DFT results

rev-vdW-DF2 on r²SCAN+rVV10 geometries gives one Rh atom on free-standing pristine monolayer GaSe (remark: the same calculation in r2SCAN+rVV10 missed its lab check) an E_b at the lowest-energy site, relative to the free atom (positive = bound) of 5.21 eV and a ΔE_TS for atom permeation, referenced to the gas-phase atom of -2.97 eV.
PBEsol on rescaled r²SCAN geometries gives the Al-H pair (Al on Ir's site and interstitial H) in Ir (space group Fm-3m) (108-site supercell) (remark: not checked against measurements) a binding energy of the lowest-energy configuration found (positive = attractive) of 0.061 eV.
r²SCAN+rVV10 gives K adatom on free-standing single-layer hexagonal BN with a four-atom vacancy (one N plus its three nearest neighbours) whose 6 rim atoms are singly H-terminated (remark: this method missed its lab check) an E_b at the lowest-energy site, relative to the free atom (positive = bound) of 0.27 eV, a ΔE_TS for atom permeation, referenced to the gas-phase atom of 1.35 eV, a most favorable site energy measured from bulk potassium of 0.65 eV, a transition-state energy for passing through the sheet, relative to bulk K of 2.27 eV, a most favorable site energy, adatom on the perfect sheet as reference of -0.08 eV and a saddle-point energy for permeation through the sheet, relative to an adatom on the pristine sheet of 1.54 eV.
RPBE on r²SCAN+rVV10 geometries predicts that one Ti atom on free-standing nanoporous graphene with a pore made by removing one carbon hexagon, its 6 rim atoms replaced by O (remark: the same calculation in r2SCAN+rVV10 missed its lab check; a lower state that displaces an atom of the sheet isn't counted) has an E_b at the lowest-energy site, relative to the free atom (positive = bound) of 1.07 eV and a most favorable site energy, adatom on the perfect sheet as reference of 0.06 eV.
rev-vdW-DF2 on r²SCAN+rVV10 geometries gives single Ru atom on free-standing monolayer 1H-MoS2 with one S of the top layer substituted by O (remark: the same calculation in r2SCAN+rVV10 missed its lab check) an E_b at the lowest-energy site, relative to the free atom (positive = bound) of 3.21 eV, a ΔE_TS for atom permeation, referenced to the gas-phase atom of -0.26 eV, a most favorable site energy, adatom on the perfect sheet as reference of -0.01 eV and a saddle-point energy for permeation through the sheet, relative to an adatom on the pristine sheet of 2.93 eV.
HSE06+rVV10 on r²SCAN+rVV10 geometries gives isolated V atom on substrate-free 1H-MoS2 single layer with two side-by-side through-thickness S divacancies (remark: the same calculation in r2SCAN+rVV10 missed its lab check) an E_b at the lowest-energy site, relative to the free atom (positive = bound) of 4.23 eV, a ΔE_TS for atom permeation, referenced to the gas-phase atom of -2.89 eV, a most favorable site energy, adatom on the perfect sheet as reference of -2.22 eV and a saddle-point energy for permeation through the sheet, relative to an adatom on the pristine sheet of -0.88 eV.
RPBE on r²SCAN+rVV10 geometries gives one Mn atom on free-standing monolayer 1H-WS2 with two neighbouring empty S columns (remark: the same calculation in r2SCAN+rVV10 missed its lab check) an E_b at the lowest-energy site, relative to the free atom (positive = bound) of 2.61 eV, a ΔE_TS for atom permeation, referenced to the gas-phase atom of -0.04 eV, a most favorable site energy, adatom on the perfect sheet as reference of -2.66 eV and a saddle-point energy for permeation through the sheet, relative to an adatom on the pristine sheet of -0.09 eV.
r²SCAN+rVV10 predicts that an W adatom on free-standing bicrystalline graphene with a pentagon-heptagon tilt boundary, θ = 21.8° (remark: this method missed its lab check) has an E_b at the lowest-energy site, relative to the free atom (positive = bound) of 1.17 eV, a ΔE_TS for atom permeation, referenced to the gas-phase atom of 1.77 eV, a most favorable site energy measured from bulk tungsten of 7.19 eV, a transition-state energy for passing through the sheet, relative to bulk W of 10.13 eV, a most favorable site energy, adatom on the perfect sheet as reference of -0.58 eV and a saddle-point energy for permeation through the sheet, relative to an adatom on the pristine sheet of 2.36 eV.
r²SCAN+rVV10 predicts that one Cr atom on a free-standing 1H-WSe2 sheet with a WSe3 vacancy complex cut from the top side, three Se neighbours of the missing W being absent (remark: this method missed its lab check) has an E_b at the lowest-energy site, relative to the free atom (positive = bound) of 4.20 eV, a ΔE_TS for atom permeation, referenced to the gas-phase atom of -4.06 eV, a most favorable site energy measured from bulk chromium of -0.45 eV, a transition-state energy for passing through the sheet, relative to bulk Cr of -0.31 eV, a most favorable site energy, adatom on the perfect sheet as reference of -3.32 eV and a saddle-point energy for permeation through the sheet, relative to an adatom on the pristine sheet of -3.17 eV.
HSE06+rVV10 on r²SCAN+rVV10 geometries gives single Al atom on Se-deficient freestanding monolayer GaSe, one Se atom removed from the top surface (remark: the same calculation in r2SCAN+rVV10 missed its lab check; a lower state that displaces an atom of the sheet isn't counted) an E_b at the lowest-energy site, relative to the free atom (positive = bound) of 2.90 eV and a most favorable site energy, adatom on the perfect sheet as reference of -2.04 eV.
rev-vdW-DF2 on r²SCAN+rVV10 geometries gives one Fe atom on free-standing monolayer h-BN with a six-atom hole (one ring) (remark: the same calculation in r2SCAN+rVV10 missed its lab check) an E_b at the lowest-energy site, relative to the free atom (positive = bound) of 4.99 eV and a most favorable site energy, adatom on the perfect sheet as reference of -4.70 eV.
RPBE on rev-vdW-DF2 geometries predicts that one Hf atom on free-standing pristine monolayer 1H-NbS2 (remark: the same calculation in r2SCAN+rVV10 missed its lab check) has an E_b at the lowest-energy site, relative to the free atom (positive = bound) of 6.88 eV and a ΔE_TS for atom permeation, referenced to the gas-phase atom of -3.84 eV.
RPBE on rescaled r²SCAN geometries gives the Mo-H pair (Mo on Cu's site and interstitial H) in Cu (space group Fm-3m) (108-site supercell, 3.22 Å apart, sharing 3 host neighbours, H beside 6 Cu) (remark: not checked against measurements) an E_b (positive if bound) of -0.102 eV.
rev-vdW-DF2 on r²SCAN+rVV10 geometries gives single Na atom on unsupported single-vacancy (SV) graphene, one C removed and the 3 vacancy-edge atoms exchanged for N (remark: the same calculation in r2SCAN+rVV10 missed its lab check) an E_b at the lowest-energy site, relative to the free atom (positive = bound) of 3.14 eV, a ΔE_TS for atom permeation, referenced to the gas-phase atom of 1.23 eV, a most favorable site energy, adatom on the perfect sheet as reference of -2.43 eV and a saddle-point energy for permeation through the sheet, relative to an adatom on the pristine sheet of 1.94 eV.
HSE06+rVV10 on r²SCAN+rVV10 geometries gives single Mn atom on free-standing ML h-BN with an B-rich 5-7 tilt grain boundary (B-B bonds, misorientation 21.8°) (remark: the same calculation in r2SCAN+rVV10 missed its lab check) an E_b at the lowest-energy site, relative to the free atom (positive = bound) of 0.14 eV, a ΔE_TS for atom permeation, referenced to the gas-phase atom of 2.96 eV, a most favorable site energy, adatom on the perfect sheet as reference of 0.04 eV and a saddle-point energy for permeation through the sheet, relative to an adatom on the pristine sheet of 3.14 eV.
RPBE on r²SCAN+rVV10 geometries predicts that one Co atom on free-standing monolayer 1T-TiS2 with two S vacancies, one in each face and as close as they can be (remark: the same calculation in r2SCAN+rVV10 missed its lab check; includes a lasting relaxation of the sheet; the empty opening is metastable) has an E_b at the lowest-energy site, relative to the free atom (positive = bound) of 3.93 eV, a ΔE_TS for atom permeation, referenced to the gas-phase atom of -2.37 eV, a most favorable site energy, adatom on the perfect sheet as reference of -0.21 eV and a saddle-point energy for permeation through the sheet, relative to an adatom on the pristine sheet of 1.35 eV.
rev-vdW-DF2 on r²SCAN+rVV10 geometries predicts that single Sb atom on freestanding pristine monolayer 1T-PtS2 (remark: the same calculation in r2SCAN+rVV10 missed its lab check; may not be converged) has an E_b at the lowest-energy site, relative to the free atom (positive = bound) of 1.13 eV and a ΔE_TS for atom permeation, referenced to the gas-phase atom of 1.74 eV.
HSE06+rVV10 on r²SCAN+rVV10 geometries gives lone cobalt atom on a free-standing one-layer 1H-MoSe2 membrane with one missing Se atom in the top face (remark: the same calculation in r2SCAN+rVV10 missed its lab check) an E_b at the lowest-energy site, relative to the free atom (positive = bound) of 3.43 eV, a ΔE_TS for atom permeation, referenced to the gas-phase atom of 0.07 eV, a most favorable site energy, adatom on the perfect sheet as reference of -2.31 eV and a saddle-point energy for permeation through the sheet, relative to an adatom on the pristine sheet of 1.19 eV.
HSE06+rVV10 on r²SCAN+rVV10 geometries predicts that one Sb atom on free-standing monolayer 1T-PtSe2 with one Se vacancy in the upper face (remark: the same calculation in r2SCAN+rVV10 missed its lab check; may not be converged) has an E_b at the lowest-energy site, relative to the free atom (positive = bound) of 4.13 eV, a ΔE_TS for atom permeation, referenced to the gas-phase atom of -0.64 eV, a most favorable site energy, adatom on the perfect sheet as reference of -2.92 eV and a saddle-point energy for permeation through the sheet, relative to an adatom on the pristine sheet of 0.58 eV.
RPBE on r²SCAN+rVV10 geometries predicts that one Fe atom on free-standing monolayer 1H-MoS2 with O in place of both S atoms of one column (remark: the same calculation in r2SCAN+rVV10 missed its lab check; a site away from the opening is lower) has an E_b at the lowest-energy site, relative to the free atom (positive = bound) of 1.37 eV and a most favorable site energy, adatom on the perfect sheet as reference of 0.20 eV.
RPBE on r²SCAN+rVV10 geometries predicts that one W atom on a free-standing 1H-MoSe2 sheet with a MoSe3 vacancy complex cut from the top side, three Se neighbours of the missing Mo being absent (remark: the same calculation in r2SCAN+rVV10 missed its lab check) has an E_b at the lowest-energy site, relative to the free atom (positive = bound) of 7.88 eV, a ΔE_TS for atom permeation, referenced to the gas-phase atom of -5.19 eV, a most favorable site energy, adatom on the perfect sheet as reference of -6.90 eV and a saddle-point energy for permeation through the sheet, relative to an adatom on the pristine sheet of -4.21 eV.
RPBE on r²SCAN+rVV10 geometries gives one Co atom on free-standing monolayer 1H-MoTe2 with O in place of one Te of the upper face (remark: the same calculation in r2SCAN+rVV10 missed its lab check) an E_b at the lowest-energy site, relative to the free atom (positive = bound) of 2.32 eV, a ΔE_TS for atom permeation, referenced to the gas-phase atom of -1.36 eV, a most favorable site energy, adatom on the perfect sheet as reference of -0.69 eV and a saddle-point energy for permeation through the sheet, relative to an adatom on the pristine sheet of 0.27 eV.
RPBE on rescaled r²SCAN geometries predicts that the complex of substitutional Mn_Al with off-centre F_Al in Al (space group Fm-3m) (108-site supercell) (remark: the same calculation in r2SCAN missed its lab check on indium's pairs in Cu and Ag; takes r2SCAN's k-mesh correction, which is too large for this functional; may include binding to the vacancy beside F; may not be converged with the k-mesh) has a binding energy of the lowest-energy configuration found (positive = attractive) of 0.096 eV.
r²SCAN+rVV10 gives an Mg adatom on free-standing bicrystalline graphene with a pentagon-heptagon tilt boundary, θ = 21.8° (remark: this method missed its lab check) an E_b at the lowest-energy site, relative to the free atom (positive = bound) of 0.16 eV, a ΔE_TS for atom permeation, referenced to the gas-phase atom of 6.10 eV, a most favorable site energy measured from bulk magnesium of 1.65 eV, a transition-state energy for passing through the sheet, relative to bulk Mg of 7.91 eV, a most favorable site energy, adatom on the perfect sheet as reference of -0.02 eV and a saddle-point energy for permeation through the sheet, relative to an adatom on the pristine sheet of 6.24 eV.